DFT results

Cu6SnWS8 (F-43m) by DFT-r2SCAN (remark: signs depend on the cell's orientation) => second-order non-linear optical coefficient d14 13.4 pm/V
BaMg3Sn2 (No. 12), T/K = 300 by DFT-r2SCAN => third-order force as a percentage of the second-order force for classical thermal displacements 22, Γ_4ph as a percentage of Γ_total for heat-carrying phonons 7, 100 × κ_C/(κ_P + κ_C) 5
wurtzite CdTe (No. 186) by r²SCAN+rVV10 and r²SCAN => electron polaron coupling constant α 0.303, stabilisation energy of the electron polaron 6.3 meV, conduction-band polaron mass 0.099 m_0, hole Fröhlich coupling constant 0.751, hole polaron binding energy 16 meV, polaronic hole mass 0.85 m_0
SrRhTeO6 (No. 163) by DFT-r2SCAN => maximum phonon wavenumber 700 cm-1, DOS-weighted average phonon frequency ω_av 373 cm-1, Debye characteristic temperature from the first moment of the phonon spectrum 716 K, largest frequency gap in the phonon band structure 97 cm-1, zero-point vibrational energy (ZPVE) 69.4 meV atom⁻¹, specific heat at constant volume at 298 K 0.404 J g⁻¹ K⁻¹
K2NiP2 (No. 63) by DFT-r2SCAN => optical dielectric constant 7.27, ε_0 − ε_∞ 4.14, optical refractive index 2.70, optical birefringence 0.912, below-bandgap Fresnel reflectance 0.211, α_e 19.7 Å³ per formula unit
ErMoO4F (No. 14) by DFT-r2SCAN => mean onsite force constant of the erbium atoms 224 N/m, mean onsite force constant of the molybdenum atoms 945 N/m, mean onsite force constant of the oxygen atoms 267 N/m, mean onsite force constant of the fluorine atoms 110 N/m
Ag2ZnSnS4 (I-42m) by HSE06 + spin-orbit coupling => intrinsic Seebeck coefficient at 900 K -504 uV/K
As2SeS2 (No. 14) by r²SCAN+rVV10 and r²SCAN => strongest IR peak position 291 cm-1, infrared intensity I_IR of the strongest IR-active phonon 515 km/mol, IR intensity summed over all modes 1195 km/mol, frequency of the highest polar LO mode 374 cm-1
NaI·2H2O (P-1) by r²SCAN+rVV10 => specific heat at constant volume at 298 K 0.679 J g⁻¹ K⁻¹
NiMoF6 (No. 148) by r²SCAN+U (remark: without LO-TO splitting) => highest optical phonon frequency at Γ 637 cm-1
Mn2PtS6 (C2/m), at 300 K by r²SCAN+rVV10 => frequency at which the normalised accumulated lattice thermal conductivity reaches 50% 74 cm-1, frequency at which the normalised accumulated lattice thermal conductivity reaches 90% 139 cm-1
Y3BiO6 (Cmc21) by DFT-r2SCAN => largest electronic linear electro-optic coefficient r^el 3.79 pm/V